Calculated properties

intermetallic NiPd$_{5}$Zn$_{2}$ (Pbam, #55)
functional: r2SCAN meta-GGA
nearest neighbours (Ni–Pd): 2.50 Å
nearest neighbours (Pd–Zn): 2.59 Å

RbY2Cu3S5 (Cmcm)
functional: r2SCAN meta-GGA
nearest neighbours (Cu–S): 2.28 Å
nearest neighbours (Y–S): 2.67 Å
nearest neighbours (Rb–S): 3.31 Å

AsInO$_{4}$ (I4$_{1}$/a, #88)
functional: r2SCAN meta-GGA
nearest neighbours (As–O): 1.70 Å
nearest neighbours (In–O): 2.19 Å

intermetallic NbPdGa (I4mm, #107)
functional: r2SCAN meta-GGA
nearest neighbours (Pd–Ga): 2.61 Å
nearest neighbours (Nb–Ga): 2.78 Å

C₁₂H₈AgN₂O₄ (P2₁/c, #14)
functional: r2SCAN+rVV10
nearest neighbours (C–H): 1.08 Å
nearest neighbours (C–O): 1.24 Å
nearest neighbours (C–N): 1.33 Å
nearest neighbours (C–C): 1.39 Å
nearest neighbours (Ag–O): 2.17 Å

intermetallic Fe$_{2}$PdPt (P4/mmm, #123)
functional: r2SCAN meta-GGA
nearest neighbours (Fe–Pd): 2.68 Å
nearest neighbours (Fe–Pt): 2.68 Å

intermetallic VW$_{4}$Mo$_{3}$ (Immm, #71)
functional: r2SCAN meta-GGA
nearest neighbours (V–Mo): 2.71 Å
nearest neighbours (V–W): 2.71 Å
nearest neighbours (W–Mo): 2.71 Å

silver chromium titanium sulfide Ag$_{2}$CrTi$_{2}$S$_{6}$ (C2/m, #12)
functional: r2SCAN meta-GGA
nearest neighbours (Cr–S): 2.40 Å
nearest neighbours (Ti–S): 2.40 Å
nearest neighbours (Ag–S): 2.45 Å

intermetallic MgPd$_{8}$ (I4/mmm, #139)
functional: r2SCAN meta-GGA
nearest neighbours (Mg–Pd): 2.76 Å
nearest neighbours (Pd–Pd): 2.76 Å

intermetallic NiAl$_{8}$ (I4/mmm, #139)
functional: r2SCAN meta-GGA
nearest neighbours (Al–Al): 2.66 Å
nearest neighbours (Ni–Al): 2.70 Å

Sr2Pb2HoCu3O8 (P21/c)
functional: r2SCAN+U
nearest neighbours (Cu–O): 1.88 Å
nearest neighbours (Pb–O): 2.16 Å
nearest neighbours (Ho–O): 2.37 Å
nearest neighbours (Sr–O): 2.65 Å

KHC4O4Cl2 (P1)
functional: r2SCAN meta-GGA
nearest neighbours (H–O): 1.06 Å
nearest neighbours (C–O): 1.22 Å
nearest neighbours (C–C): 1.34 Å
nearest neighbours (C–Cl): 1.71 Å
nearest neighbours (K–O): 2.70 Å

TlCoScCl6 (C2)
functional: r2SCAN+U+rVV10
nearest neighbours (Co–Cl): 2.45 Å
nearest neighbours (Sc–Cl): 2.49 Å
nearest neighbours (Tl–Cl): 3.14 Å

europium gadolinium beryllium oxide EuGd$_{2}$BeO$_{5}$ (P2$_{1}$/c, #14)
functional: r2SCAN meta-GGA
nearest neighbours (Be–O): 1.60 Å
nearest neighbours (Gd–O): 2.30 Å
nearest neighbours (Eu–O): 2.55 Å

magnesium technetium oxide MgTc$_{2}$O$_{8}$ (P$\bar{3}$m1, #164)
functional: r2SCAN+rVV10
nearest neighbours (Tc–O): 1.69 Å
nearest neighbours (Mg–O): 2.05 Å

BaSeTe (Imm2, #44)
functional: r2SCAN+rVV10
nearest neighbours (Te–Se): 2.76 Å
nearest neighbours (Te–Te): 3.05 Å
nearest neighbours (Ba–Se): 3.26 Å

cesium yttrium protactinium selenide Cs$_{3}$Y$_{2}$PaSe$_{6}$ (C2/m, #12)
functional: r2SCAN+rVV10
nearest neighbours (Y–Se): 2.89 Å
nearest neighbours (Pa–Se): 2.91 Å
nearest neighbours (Cs–Se): 3.55 Å

LaY5Al6 (Immm)
functional: r2SCAN meta-GGA
nearest neighbours (Y–Al): 3.06 Å
nearest neighbours (La–Al): 3.24 Å

Al$_{7}$FO$_{16}$Sr$_{6}$ (I$\bar{4}$2d, #122)
functional: r2SCAN meta-GGA
nearest neighbours (Al–O): 1.72 Å
nearest neighbours (Sr–O): 2.44 Å
nearest neighbours (Sr–F): 2.45 Å

cesium sodium indium iodide Cs$_{2}$NaInI$_{6}$ (Fm$\bar{3}$m, #225)
functional: r2SCAN+rVV10
nearest neighbours (In–I): 2.90 Å
nearest neighbours (Na–I): 3.07 Å
nearest neighbours (Cs–I): 4.23 Å

yttrium gallium telluride Y$_{10}$Ga$_{3}$Te$_{3}$ (P$\bar{6}$2m, #189)
functional: r2SCAN meta-GGA
nearest neighbours (Y–Ga): 3.00 Å
nearest neighbours (Y–Te): 3.01 Å
nearest neighbours (Y–Y): 3.10 Å

titanium copper oxide Ti$_{3}$Cu$_{3}$O (Fd$\bar{3}$m, #227)
functional: r2SCAN meta-GGA
nearest neighbours (Ti–O): 2.09 Å
nearest neighbours (Cu–Cu): 2.42 Å

intermetallic BaEuMgBi$_{2}$ (Cmc2$_{1}$, #36)
functional: r2SCAN+rVV10
nearest neighbours (Mg–Bi): 2.92 Å
nearest neighbours (Eu–Bi): 3.30 Å
nearest neighbours (Ba–Bi): 3.56 Å

Ca4Se3Cl2 (C2/m)
functional: r2SCAN+rVV10
nearest neighbours (Ca–Cl): 2.79 Å
nearest neighbours (Ca–Se): 2.86 Å

molybdenum manganese carbide Mo$_{2}$Mn$_{21}$C$_{6}$ (Fm$\bar{3}$m, #225)
functional: r2SCAN meta-GGA
nearest neighbours (Mn–C): 2.07 Å
nearest neighbours (Mn–Mn): 2.41 Å
nearest neighbours (Mo–Mn): 2.48 Å

intermetallic Ta$_{2}$Pd$_{3}$Pt$_{2}$ (C2/m, #12)
functional: r2SCAN meta-GGA
nearest neighbours (Pd–Pd): 2.73 Å
nearest neighbours (Pt–Pt): 2.73 Å
nearest neighbours (Ta–Pd): 2.74 Å

Lu(CH$_{3}$ON)$_{2}$(HCO$_{2}$)$_{3}$ (C2, #5)
functional: r2SCAN meta-GGA
nearest neighbours (N–H): 1.01 Å
nearest neighbours (H–C): 1.09 Å
nearest neighbours (C–O): 1.24 Å
nearest neighbours (Lu–O): 2.26 Å

AgGe$_{2}$Te$_{4}$ (P$\bar{4}$2m, #111)
functional: r2SCAN+rVV10
nearest neighbours (Ge–Te): 2.69 Å
nearest neighbours (Ag–Te): 2.72 Å

intermetallic ZrAuZn$_{2}$ (F$\bar{4}$3m, #216)
functional: r2SCAN meta-GGA
nearest neighbours (Au–Zn): 2.80 Å
nearest neighbours (Zr–Zn): 2.80 Å

RaZrSi3O9 (P-6c2)
functional: r2SCAN meta-GGA
nearest neighbours (Si–O): 1.61 Å
nearest neighbours (Zr–O): 2.09 Å
nearest neighbours (Ra–O): 2.85 Å

intermetallic BaSr$_{2}$LaIr (P4/mmm, #123)
functional: r2SCAN meta-GGA
nearest neighbours (La–Ir): 2.77 Å
nearest neighbours (Sr–Ir): 3.09 Å
nearest neighbours (Ba–Sr): 4.15 Å

Ba3MgSn3 (C2/m)
functional: r2SCAN meta-GGA
nearest neighbours (Mg–Sn): 3.00 Å
nearest neighbours (Sn–Sn): 3.00 Å
nearest neighbours (Ba–Sn): 3.60 Å